- amorphous CaMgSi2O6, reaction Si-O + NH3 → Si-NH2 + H-O of one molecule with one Si-O bond, at one 1.62 Å bond picked for a low transition state, with the attacked Si bonded to 4 O, and the leaving O to 1 Si, 2 Mg and 1 Ca at angles of 77°, 96° and 147° to the bond: transition-state theory on r2SCAN+rVV10 (remark: not checked against measurements; a learned potential made the glass; other bonds change too; the search is unsure in glasses with a metal; the highest of 3 saddles; rough, as the saddle's unstable mode wasn't resolved; the attacked bond doesn't fully break; no tunnelling or back reaction) log10 of the rate per bond in s⁻¹ (in equilibrium with the gas at 1 bar, 400 °C) -3.8, log10 of the rate per bond in s⁻¹ (in equilibrium with the gas at 1 bar, 900 °C) -0.1